Computed values

Compound, Symmetry, Theory, Density of states at the Fermi level [per eV per atom]
ZnAg₃La₂, "Pmm2, #25", DFT-r2SCAN, 0.67
Cu₅CoY₆, "Immm, #71", DFT-r2SCAN, 0.58
CuPd₄Sr₂As₃, "P-4m2, #115", DFT-r2SCAN, 0.48
PtLa₄Te₂S, "P2/m, #10", r²SCAN+rVV10, 0.58
HfNiZn5, P4/mmm, DFT-r2SCAN, 0.35
MnLi₄Br₆F, "F-43m, #216", r²SCAN+U+rVV10, 0.33
AgLa₂O₂, "I4/mmm, #139", DFT-r2SCAN, 0.30
Au₂V₆CN, "P4/mmm, #123", DFT-r2SCAN, 0.42
GdCu6, Pnma, DFT-r2SCAN, 0.39
Zn₂Zr₆Mg, "C2/m, #12", DFT-r2SCAN, 0.87
Co₄U₃Ge₇, "I4/mmm, #139", DFT-r2SCAN, 0.72
RhRuScSi₂, "I-4m2, #119", DFT-r2SCAN, 0.33
Zn₂Ir₄Sr₃, "C2/m, #12", DFT-r2SCAN, 0.65
AlZn₆Ag₂, "C2/c, #15", DFT-r2SCAN, 0.21
Nd2B5, C2/c, DFT-r2SCAN, 0.25
SnCuTi, "I4/mmm, #139", DFT-r2SCAN, 0.40
U₃ThCs₃Se₈, "R-3m, #166", r²SCAN+rVV10, 0.040
AuPdBa₃, "Amm2, #38", DFT-r2SCAN, 0.72
Zn₄PtNi₃, "Pmmm, #47", DFT-r2SCAN, 0.27
Sn₂Zn₃Ir₂, "P6₃/mmc, #194", DFT-r2SCAN, 0.41
SnAl₂Ba₃Si, "Imm2, #44", DFT-r2SCAN, 0.36
NiCoMnTe3, P21/m, r²SCAN+rVV10, 0.38
potassium ytterbium diselenide (KYbSe₂), "R-3m, #166", r²SCAN+rVV10, 0.76
LaAuGa3, I4mm, DFT-r2SCAN, 0.26
Nb5VRu6, Immm, DFT-r2SCAN, 0.62
PtSc₃O, "Cmcm, #63", DFT-r2SCAN, 0.73
AlNi₂Sc₂, "C2/c, #15", DFT-r2SCAN, 0.67
ZrCo4In, F-43m, DFT-r2SCAN, 1.37
In₃Au₅, "Cmcm, #63", DFT-r2SCAN, 0.27
PdAu2, I4/mmm, DFT-r2SCAN, 0.37
ZrTaGa, Ima2, DFT-r2SCAN, 0.41
PtRh5Te12, C2/m, r²SCAN+rVV10, 0.45